Computed values

We ran rMS-RPBEl on YZrN₂ (P4/mmm, #123) and found that its density of states within about 0.2 eV of the Fermi level is 0.226 states/eV per atom and its mean Fermi velocity is 8.883 10⁵ m/s. When Co₅Pt₂Ni (R3m, #160) is calculated with WC, the density of states within about 0.2 eV of the Fermi level is 1.061 states/eV per atom, the spin polarisation near the Fermi level is -68.59 % and the largest spin moment on one atom is 1.798 μB. When Ag₈Pb (I4/mmm, #139) is calculated with vdW-DF2 (remark: doubtful), the density of states within about 0.2 eV of the Fermi level is 0.267 states/eV per atom. We ran DFT (PBEsol) on Sc3S (Cmcm) (-3% uniaxial strain along [010]) and found that its density of states within about 0.2 eV of the Fermi level is 0.972 states/eV per atom, its energy relative to the unstrained cell is 5.169 meV/atom and its uniaxial stress, positive in tension is -2.591 GPa. We ran WC on tungsten tetraboride (Immm, #71) (under +1.12% shear between [100] and [010]) and found that its density of states within about 0.2 eV of the Fermi level is 0.084 states/eV per atom. When cobalt digermanide (P4₂/mnm, #136) ((001) plane strained biaxially by +3%) is calculated with mBEEF, the density of states within about 0.2 eV of the Fermi level is 0.554 states/eV per atom. When FeCu₇ (Fm3̄m, #225) is calculated with DFT (PBEsol) (remark: not the ground state), the density of states within about 0.2 eV of the Fermi level is 0.890 states/eV per atom, the spin polarisation near the Fermi level is -70.18 %, the shear modulus (Hill average) is 59.79 GPa, the Young's modulus (Hill average) is 160.2 GPa, the elastic constant C11 is 209.0 GPa and the elastic constant C12 is 144.8 GPa. When 1T-niobium disulfide (under uniaxial strain of +2.4% in the [11̄00] direction) is calculated with DFT (LDA), the density of states within about 0.2 eV of the Fermi level is 0.643 states/eV per atom and the mean Fermi velocity is 4.283 10⁵ m/s. We ran AM05 on Mn2Rh3Sb (P-3m1) and found that its density of states within about 0.2 eV of the Fermi level is 0.601 states/eV per atom, its spin polarisation near the Fermi level is -6.20 % and its largest spin moment on one atom is 3.695 μB. When Ti₃Rh₄Ni (P4/mmm, #123) is calculated with DFT (r2SCAN) (remark: doubtful: the average over energy may be far from the value at the Fermi level itself, and can even change the other way), the density of states within about 0.2 eV of the Fermi level is 0.509 states/eV per atom. When CsCl-type TiRu is calculated with SCAN, the density of states within about 0.2 eV of the Fermi level is 0.220 states/eV per atom and the mean Fermi velocity is 7.113 10⁵ m/s. We ran optB88-vdW on platinum monogermanide (P6₃/mmc, #194) (keeping the ZrGe lattice) and found that its density of states within about 0.2 eV of the Fermi level is 0.539 states/eV per atom. We ran revTPSS on NiZn2In (P63/mmc) and found that its density of states within about 0.2 eV of the Fermi level is 0.293 states/eV per atom. We ran SOGGA on Ca₆AlSnO₂ (Fm3̄m, #225) and found that its density of states within about 0.2 eV of the Fermi level is 0.621 states/eV per atom. When HNiSe₂ (Pmn2₁, #31) (keeping the HNiS₂ lattice) is calculated with hybrid DFT (HSE06), the density of states within about 0.2 eV of the Fermi level is 0.156 states/eV per atom. When YTiPt₆ (P4/mmm, #123) (under +3.38% shear between [110] and [001]) is calculated with DFT (r2SCAN), the density of states within about 0.2 eV of the Fermi level is 0.458 states/eV per atom, the energy relative to the unstrained cell is 6.343 meV/atom and the shear stress is 3.725 GPa. When RuAu₃Al₄ (P4/mmm, #123) (keeping the RuPt₃Al₄ lattice) is calculated with optPBE-vdW, the density of states within about 0.2 eV of the Fermi level is 0.389 states/eV per atom. When CeCu₂Si₂ (I4/mmm, #139) (at 4 GPa) is calculated with DFT (PBEsol), the density of states within about 0.2 eV of the Fermi level is 1.156 states/eV per atom. We ran SOGGA on IrRh2Co2Ni3 (Fmmm) and found that its density of states within about 0.2 eV of the Fermi level is 1.349 states/eV per atom, its spin polarisation near the Fermi level is -28.32 % and its largest spin moment on one atom is 1.566 μB. We ran hybrid DFT (HSE06) on MoAlO₂ (R3̄m, #166) (at 16 GPa) and found that its density of states within about 0.2 eV of the Fermi level is 0.168 states/eV per atom and its mean Fermi velocity is 9.259 10⁵ m/s. We ran DFT (r2SCAN) on Au₂AlF₅ (Immm, #71) and found that its density of states within about 0.2 eV of the Fermi level is 0.354 states/eV per atom. When iron (Fm3̄m, #225) (under +2.4% shear between [001] and [110]) is calculated with r2SCAN-L, the density of states within about 0.2 eV of the Fermi level is 1.173 states/eV per atom, the mean Fermi velocity is 4.170 10⁵ m/s, the spin polarisation near the Fermi level is 19.66 %, the largest spin moment on one atom is 1.026 μB, the energy relative to the unstrained cell is 16.39 meV/atom and the shear stress is 5.519 GPa. Experiment gives unstrained Fe (γ, Fm-3m) an ordered moment of 0.7 μB (for Fe, neutron diffraction). When Pt₅Zn₃ (Cmmm, #65) is calculated with LAK, the density of states within about 0.2 eV of the Fermi level is 0.492 states/eV per atom. When Ta₇Co (Pm3̄, #200) is calculated with hybrid DFT (HSE06), the density of states within about 0.2 eV of the Fermi level is 0.569 states/eV per atom. When Ti₃Ru₃GeSi₂ (P6̄2m, #189) is calculated with r2SCAN+SOC, the density of states within about 0.2 eV of the Fermi level is 0.535 states/eV per atom. We ran DFT (PBEsol) on Ta5Nb (P-3m1) (+1.5% uniaxial strain along [0001], other dimensions held) and found that its density of states within about 0.2 eV of the Fermi level is 1.306 states/eV per atom, its energy relative to the unstrained cell is 3.531 meV/atom and its uniaxial stress, positive in tension is 4.413 GPa. We ran optB88-vdW on TiW₂Al₅ (P4/mmm, #123) and found that its density of states within about 0.2 eV of the Fermi level is 0.623 states/eV per atom. When Ti4O5 (I4/m) is calculated with AM05, the density of states within about 0.2 eV of the Fermi level is 0.441 states/eV per atom. When CaAu₂Sn₇ (I4/mmm, #139) (under uniaxial strain of +2.25% in the [001] direction) is calculated with r2SCAN+SOC, the density of states within about 0.2 eV of the Fermi level is 0.401 states/eV per atom. We ran rev-vdW-DF2 on scandium digermanide (Cmcm, #63) ((001) plane strained biaxially by -2.4%, remaining dimensions unchanged) and found that its density of states within about 0.2 eV of the Fermi level is 0.376 states/eV per atom. We ran HSE12s on Mg₃Y₂CuAu (Amm2, #38) and found that its density of states within about 0.2 eV of the Fermi level is 0.469 states/eV per atom. We ran DFT (r2SCAN) on Sb2O2Te (I4/mmm) and found that its density of states within about 0.2 eV of the Fermi level is 0.075 states/eV per atom.